Crystal; System; Theory; Remark; Shortest Al–O bond length [Å]; Longest Al-O bond distance [Å]; Al–C bond length to the adsorbate [Å]
amorphous Al2O3 with 7.2 OH per nm²; "surface Al atom (bonded to 4 O, and to C of the adsorbate; 1.7 Å below the adsorbate-free surface's top heavy atom) beside intact adsorbed 1,3-dimethylimidazol-2-ylidene, coverage 0.90 per nm²"; r²SCAN+rVV10; "one small patch, and a learned potential made the glass; the surface is metastable, as it has a lower form"; 1.84; 1.99; 2.09